| Compound | Symmetry | System | Functional | Remark | Magnetic moment [μB per atom] |
|---|---|---|---|---|---|
| HfSe4V | C2/m | - | PBE+D3(BJ) | - | 0.19 |
| Cr2MgSe4 | Fd-3m | - | r²SCAN0 | - | 0.86 |
| (0001)-oriented A-type Ce2O3 surface | - | 5.9 Å slab | r²SCAN | - | 0.40 |
| L10 FePd | P4/mmm | (110) surface, 15.3 Å film | GGA-PBE | - | 1.66 |
| CoFe | - | (110) thin film, ~10 Å thick, outermost Fe replaced by Pt | GGA-PBE | - | 1.74 |
| (110)-oriented Heusler MnRh2Sn surface | Fm-3m | 6.6 Å slab | r²SCAN | - | 1.19 |
| S6SnTiV | Cm | - | PBE+D3(BJ) | - | 0.08 |
| TiNbFe4 | P63mc | - | LDA | - | 0.15 |
| Br2H4MnO2 | C2/m | - | HSEsol | not the ground state | 0.56 |
| (100)-oriented CaCoNiP2 surface | I-4m2 | 7.7 Å slab | GGA-PBEsol | - | 0.00 |
| CoMnSb4 | P2/m | - | GGA-PBE | - | 0.35 |
| Te4TiV | P2/m | - | LDA | - | 0.17 |